Computed values

formula  space group  case  functional  K$_0$ [GPa]
Be$_2$MgN$_2$  P$\bar{3}$m1, No. 164  -  r2SCAN+rVV10  200
CoSiTi  Pnma, No. 62  non-spin-polarized  r2SCAN  196
O$_6$Pb$_2$VZr  I4mm, No. 107  -  r2SCAN+U  76
B$_2$Co$_3$Zr  P6/mmm, No. 191  -  r2SCAN  263
NiPd$_2$Te$_2$  P$\bar{4}$m2, No. 115  -  r2SCAN  111
IrPS  Pmn2$_1$, No. 31  -  PBE  182
As$_2$CeCoRu  Cmme, No. 67  -  r2SCAN  110
EuOs2  Fd-3m  -  r2SCAN  192
Na2HgTe  Fm-3m  -  r2SCAN  23
TaOCl$_2$ (tantalum oxydichloride)  C2/m, No. 12  -  r2SCAN+rVV10  49
TbMgAg  P-62m  -  PBE  58
Ti2VB6  R-3m  -  r2SCAN  271
AsAuBa  P6$_3$/mmc, No. 194  -  r2SCAN  58
D023-Ga$_3$Zr  -  -  PBE  96
TaO (tantalum(II) oxide)  Pm$\bar{3}$m, No. 221  -  r2SCAN  284
pyrite-type iridium(IV) oxide  -  -  PBE  292
EuPt$_2$  Fd$\bar{3}$m, No. 227  -  PBE  134
F$_6$Pb$_2$Pd  Cmce, No. 64  -  r2SCAN+rVV10  79
Ir$_3$La$_2$Si  R$\bar{3}$m, No. 166  -  PBE  153
Pt$_2$Ti  Immm, No. 71  -  r2SCAN  234
CoNi2CuAl2  P-3m1  -  r2SCAN  173
Hf$_2$SZr  R3m, No. 160  -  r2SCAN  122
BOs$_2$  P6$_3$/mmc, No. 194  non-spin-polarized  r2SCAN  387
H$_2$TeO$_4$ (metatelluric acid)  P2$_1$/c, No. 14  -  r2SCAN+rVV10  62